Computed values

r2SCAN+rVV10 run on Si3Ge(112) [diamond structure (110)] covered by rhombohedral Ga2O3(01-12) finished: work of interfacial separation = 2.07 J/m2, d_min (film–substrate) = 1.66 angstrom, dipole potential step across the interface = -0.875 eV
r2SCAN+rVV10 run on WB2(0001) covered by Ag(111), fit 2 finished: work of interfacial separation = 3.56 J/m2, d_min (film–substrate) = 2.89 angstrom, contact potential difference (CPD) = -0.563 eV
r2SCAN+rVV10 run on tetragonal GeO2(100) covered by In(101), fit 2 (remark: this method failed a lab check: work of separation) finished: work of interfacial separation = 0.562 J/m2
r2SCAN+rVV10 run on SrTiO3(110) covered by MnAs(10-10), fit 4 (remark: this method failed a lab check: work of separation) finished: work of interfacial separation = 0.699 J/m2
r2SCAN+rVV10 run on V(110) deposited on TiAl-ended Ti3AlC(001) finished: work of separation (WoS) = 3.59 J/m2, W_ad (capped at 2γ_metal) = 3.59 J/m2, contact angle = 76.9 °, interfacial distance = 2.17 angstrom
r2SCAN+rVV10 run on KInTe2(211) covered by SrSe(100) finished: work of interfacial separation = 0.383 J/m2, d_min (film–substrate) = 2.74 angstrom, dipole potential step across the interface = -0.595 eV
r2SCAN+rVV10 run on Pnnm Pd2B(110) on P42/mnm SnO2(110), fit 2 (remark: this method failed a lab check: work of separation) finished: work of interfacial separation = 1.45 J/m2
r2SCAN+rVV10 run on Pmmn Cu3Sn(021) on P63cm GdInO3(11-20) (remark: this method failed a lab check: work of separation) finished: work of interfacial separation = 1.13 J/m2
r2SCAN+rVV10 run on BeSiN2(010) covered by TiAl(101) (remark: this method failed a lab check: work of separation) finished: work of interfacial separation = 2.38 J/m2
r2SCAN+rVV10 run on In(101) on Ti-ended Ti3AlC2(0001) (312 MAX structure) finished: work of separation (WoS) = 3.17 J/m2, W_ad (capped at 2γ_metal) = 1.03 J/m2, contact angle = 0 °, interfacial distance = 2.41 angstrom
r2SCAN+rVV10 run on Pna21 ZnSiN2(010) on Fm-3m CaF2(110) finished: work of interfacial separation = 1.25 J/m2, d_min (film–substrate) = 1.68 angstrom, dipole potential step across the interface = 2.88 eV
r2SCAN+rVV10 run on K2S(111) covered by FeGa3(111) finished: work of interfacial separation = 0.664 J/m2, d_min (film–substrate) = 2.27 angstrom, dipole potential step across the interface = 2.31 eV